When α-Ta2C (P-3m1) is calculated with GW (G0W0@PBE) (remark: doubtful: the k-mesh, or the interpolation on it, may be too coarse), the electronic density of states near the Fermi level (within about 0.2 eV) is 0.236 states/eV per atom. We ran rev-vdW-DF2 on CuGaF4 (P-43m) (at 4 GPa) and found that its electronic density of states near the Fermi level (within about 0.2 eV) is 1.345 states/eV per atom. We ran BEEF-vdW on UNiSb2 (P4/nmm) (remark: not the ground state) and found that its electronic density of states near the Fermi level (within about 0.2 eV) is 1.300 states/eV per atom, its degree of spin polarisation around EF is 58.28 % and its maximum atom-resolved spin moment is 2.193 μB. We ran GGA-PBEsol on L12 TiIr3 (pressure: 4 GPa) and found that its electronic density of states near the Fermi level (within about 0.2 eV) is 0.669 states/eV per atom and its average vF is 4.964 10⁵ m/s. We ran r2SCAN-L on Ti2ZrSe2Te4 (P3m1) and found that its electronic density of states near the Fermi level (within about 0.2 eV) is 0.539 states/eV per atom. When Rh4Cu2In2BC (I4/mmm) (under +6.75% shear between [110] and [001]) is calculated with HSE12, the electronic density of states near the Fermi level (within about 0.2 eV) is 0.159 states/eV per atom, the E(ε) − E(0) is 6.364 meV per atom and the τ is 2.367 GPa. We ran HSE on SrMg2Hg2 (I4/mmm) and found that its electronic density of states near the Fermi level (within about 0.2 eV) is 0.489 states/eV per atom, its elastic stiffness c11 is 30.56 GPa, its elastic stiffness c12 is 42.84 GPa, its elastic stiffness c13 is 33.60 GPa, its elastic stiffness c33 is 59.67 GPa and its elastic stiffness c44 is 23.61 GPa. We ran N12 on FeSi-type chromium monogermanide (uniaxial strain ε = +0.75% along [111]) and found that its electronic density of states near the Fermi level (within about 0.2 eV) is 1.063 states/eV per atom, its degree of spin polarisation around EF is 26.43 % and its maximum atom-resolved spin moment is 0.743 μB. When Co3CuAl3 (R3m) (+3% uniaxial strain along [0001], other dimensions held) is calculated with GGA-PBEsol (remark: doubtful), the electronic density of states near the Fermi level (within about 0.2 eV) is 0.707 states/eV per atom, the degree of spin polarisation around EF is -32.33 %, the maximum atom-resolved spin moment is 1.730 μB, the E(ε) − E(0) is 9.473 meV per atom and the uniaxial stress σ (positive in tension) is 7.814 GPa. When Sc2Te (P-3m1) is calculated with rev-vdW-DF2, the electronic density of states near the Fermi level (within about 0.2 eV) is 1.100 states/eV per atom. When HgGaSe2 (I4/mcm) is calculated with GGA-PBEsol, the electronic density of states near the Fermi level (within about 0.2 eV) is 0.429 states/eV per atom. We ran r²SCAN on VFeNi2 (P4/mmm) (-0.5% (001) biaxial strain) (remark: doubtful) and found that its electronic density of states near the Fermi level (within about 0.2 eV) is 0.613 states/eV per atom, its average vF is 2.078 10⁵ m/s, its degree of spin polarisation around EF is -89.85 % and its maximum atom-resolved spin moment is 2.646 μB.